- AlMo4W (C2/m, #12): r2SCAN ε′(633 nm) 7.6, ε2 at 633 nm 34
- Ruddlesden–Popper Ca3Mn2O7 (Cmc2_1, #36): r2SCAN+U electric field gradient (EFG) Vzz at manganese nuclei -1.43 ×10²¹ V/m², ηQ(Mn) 0.10, unsigned quadrupole coupling constant (QCC) of Mn 11.4 MHz, highest Mn NQR frequency 3.43 MHz